1. Bi2InSbTe6 [Cm], sheet, 1 layer: r2SCAN+D3(BJ) (remark: doubtful) electron affinity 4.51 eV